Formula; Space group; System; Method; Remark; Result; measured
InGa2B2Sb5; Cm, monoclinic; Cu_i×, 30 atoms per supercell; PBEsol; -; largest shift of a host atom 0.630 Å; -
Ca3SeC3(11-20); P-6m2, hexagonal; t_film = 6.1 Å; LDA; -; ionization energy 3.44 eV; -
Mg2SiO4; P-3m1; Cr substituting for Si, 1 in 6; DD-r2SCANH; -; "calculated widest gap near the Fermi level 6.662 eV; calculated gap between filled and empty levels 6.662 eV; net spin moment of the cell 2 μB; largest spin moment on one atom 1.955 μB"; undoped Mg2SiO4 (forsterite, olivine, Pnma): band gap = 8.8 eV (approximate)
SrZn2; P6/mmm; Ag substituting for Zn, 1 in 24; PBEsol; -; density of states within about 0.4 eV of the Fermi level 0.688 states/eV per atom; -
BeZnS2(100); Pna21, orthorhombic; t_film = 12.4 Å; WC; doubtful: it includes the strain energy of another functional's geometry; surface energy 0.67 J/m²; -
Sc2ZrGa9; P4/mmm, tetragonal; Zr_Sc×, 24 atoms per supercell; r2SCAN; doubtful; density of states within about 0.4 eV of the Fermi level 0.369 states/eV per atom; -
TiIrGe(11-20); P-6m2, hexagonal; t_film = 10.6 Å; HSEsol; doubtful: it includes the strain energy of another functional's geometry; surface energy 2.42 J/m²; -
SbSeO; C2, monoclinic; ultrathin sheet, 4 layers thick; rev-vdW-DF2; -; electron affinity 4.11 eV; -
GaAl2As3(100); Pmn21, orthorhombic; t_film = 6.0 Å; TASK; -; ionization energy 5.56 eV; -
ordered Cd0.75Zn0.25S0.75Se0.25; Amm2, orthorhombic; -; HSE06; -; "calculated widest gap near the Fermi level 1.814 eV; calculated gap between filled and empty levels 1.814 eV"; -
RhPt; R-3m; (10-11) surface, 7.0 Å film; r2SCAN; -; "mean distance to the nearest neighbour 2.651 Å; distance between the film's outermost nuclei 6.220 Å; shortest distance between two atoms 2.616 Å"; -
Al2Si2P3Br3; P31m; sheet, 2 layers; HSE06+D3; doubtful; electron affinity 3.62 eV; -
Co4Pt3Ni(010); Immm, orthorhombic; t_film = 7.5 Å; r2SCAN; -; calculated band gap 0.00 eV; -
Ta4SiSe8; F-43m, cubic; Sb_Si, 1/4 substitution; r2SCAN+SOC; doubtful: it includes the strain energy of another functional's geometry; substitution energy -0.03 eV; -
ScPt3Ga3; R-3; -; HSE06; -; density of states within about 0.4 eV of the Fermi level 0.224 states/eV per atom; -
MnP-type PdSi; -; -; rev-vdW-DF2; -; density of states within about 0.4 eV of the Fermi level 0.283 states/eV per atom; -